DFT results

When B on Ga's site next to interstitial N in wurtzite GaN (space group P63mc) (charge +1, spin 1, about Cs symmetry) is calculated with r2SCAN on HSE06 geometries (remark: such values missed their lab check; not corrected for spin contamination), the axial ZFS DSS from the spin-spin interaction alone is 16437 MHz and the magnitude of the transverse zero-field splitting from dipolar spin-spin coupling alone is 249 MHz. When the gas-phase dissociative electron attachment e⁻ + SiCpCl2 → SiCl2 + Cp⁻ is calculated with r2SCAN-D4//ωB97X-D3(BJ) (remark: not checked against measurements), the thermodynamic threshold (T = 0 K) is -0.29 eV. We ran hybrid DFT (HSE06) on interstitial Au in C (space group Fd-3m) (remark: a lower state may be missing; a further charge may be stable; the guest may have taken a host atom's site; this method missed its lab check) and found that its maximum stable charge state, q_max is 2 e and its minimum stable charge q_min is -1 e. We ran ωB97M-V//ωB97X-D3(BJ) on gaseous Ru(CO)3(NCMe) (name: (acetonitrile)tricarbonylruthenium) (remark: not checked against measurements) and found that its vertical IP is 7.15 eV, its EA_vert is 0.29 eV, its AEA is 0.53 eV and its first VDE of the corresponding monoanion is 1.13 eV. When the reaction Ru(C6H6)(chd)* → Ru(cyclo[CCHCHCHCHCH])(chd)* + H* on Ru(0001) precovered with 7.5 O per nm² (1.59 nm² cell, chd: 1,3-cyclohexadiene) is calculated with r2SCAN+rVV10//rev-vdW-DF2 (remark: the same calculation in rev-vdW-DF2 missed its lab check on clean surfaces' barriers; the barrier may be too high, as the path starts above the reactants' lowest state), the forward activation barrier from the adsorbed reactant is 1.04 eV and the ETS(covered) − ETS(clean), both relative to the gas phase is 0.69 eV. We ran r2SCAN+rVV10 on P21/c Hf0.5Zr0.5O2 with 6.25% of the cations replaced by Mn, charge-balanced by O vacancies at 3.12% site concentration (fully relaxed Hf15Zr15Mn2O62 supercell, one special quasi-random structure) and found that its ρ is 7.708 g/cc and its effective infrared-active mode frequency is 345 cm⁻¹. We ran PBE0-D3(BJ) on r2SCAN+rVV10 geometries on one HF molecule in amorphous phosphosilicate with a 1:8 phosphorus-to-silicon atom ratio (represented by Si32P4O74) (at one cell's limiting aperture, a ring window of 6 Si, 2 P and 8 O atoms, centered 2.18 Å from the closest atom of the undeformed glass, nearest contact H–O 1.66 Å) (remark: not checked against measurements; the glass is a bond-switching model) and found that its energy barrier for permeation from the gas phase to the highest saddle point on the most favourable path through the glass is 0.23 eV and its diffusion activation energy ED (maximum along the most favourable pathway through the glass, measured from the most stable site) is 0.84 eV. We ran r2SCAN+rVV10 on the reaction AlMe2(OiPr) → AlMe(OiPr)* + Me* (dissociative adsorption) on bare Si(100), with buckled dimers (p(2×2)) (1.18 nm² simulation cell) (remark: this method missed its lab check on barriers; no saddle was found; the barrier from the intact adsorbed state is unknown) and found that its barrier height with respect to the start of the path is 0.00 eV.